DFT results

Meep, on r2SCAN with the gap of HSE06 gives ZnMn3O7 (R-3) a wire-grid extinction ratio (ER) at λ = 365 nm of 0.9 dB and a wire-grid transmittance T at λ = 365 nm of 96 %.

Meep, on r2SCAN+rVV10 with the gap of HSE06 predicts that trigonal Li2InGa2Ge2As (P3m1) has a wire-grid extinction ratio (ER) at λ = 365 nm of 55.0 dB and a wire-grid transmittance T at λ = 365 nm of 59 %.

Meep, on r2SCAN predicts that orthorhombic WMoAl2B2 (Amm2) has a wire-grid extinction ratio (ER) at λ = 365 nm of 62.5 dB and a wire-grid transmittance T at λ = 365 nm of 58 %.

Meep, on r2SCAN with the gap of HSE06 gives rhombohedral Dy2Ge6Se9 (R-3m) a wire-grid extinction ratio (ER) at λ = 365 nm of 34.4 dB and a wire-grid transmittance T at λ = 365 nm of 67 %.

Meep, on r2SCAN gives tetragonal RuOsGa2Al2 (P4mm) a wire-grid extinction ratio (ER) at λ = 365 nm of 55.2 dB and a wire-grid transmittance T at λ = 365 nm of 56 %.

Meep, on r2SCAN+U with the gap of HSE06 predicts that tetragonal Gd2CuO4 (I4/mmm) has a wire-grid extinction ratio (ER) at λ = 365 nm of 5.1 dB and a wire-grid transmittance T at λ = 365 nm of 87 %.

Meep, on r2SCAN with the gap of G0W0@r2SCAN predicts that Hf4Ti2RhIr5Bi2Sb4 (P-4m2) (gap: G0W0, wavelength: 365, period: 100, width: 30, height: 150) has a wire-grid extinction ratio (ER) at λ = 365 nm of 49.3 dB and a wire-grid transmittance T at λ = 365 nm of 60 %.

Meep, on r2SCAN predicts that orthorhombic Be4GeSi (Cmmm) (gap: HSE06, wavelength: 365, period: 100, width: 30, height: 150) has a wire-grid extinction ratio (ER) at λ = 365 nm of 44.5 dB and a wire-grid transmittance T at λ = 365 nm of 63 %.

Meep, on r2SCAN gives trigonal Sc2Ru3In (P-3m1) a wire-grid extinction ratio (ER) at λ = 365 nm of 39.6 dB and a wire-grid transmittance T at λ = 365 nm of 62 %.

Meep, on r2SCAN+rVV10 with the gap of HSE06 predicts that rhombohedral YScSnSe4 (R3m) has a wire-grid extinction ratio (ER) at λ = 365 nm of 46.5 dB and a wire-grid transmittance T at λ = 365 nm of 56 %.

Meep, on r2SCAN predicts that orthorhombic InSn3As (Pmn2_1) has a wire-grid extinction ratio (ER) at λ = 365 nm of 47.4 dB and a wire-grid transmittance T at λ = 365 nm of 61 %.

Meep, on r2SCAN+U with the gap of HSE06 predicts that NiPd3O6 (R3) has a wire-grid extinction ratio (ER) at λ = 365 nm of 35.5 dB and a wire-grid transmittance T at λ = 365 nm of 63 %.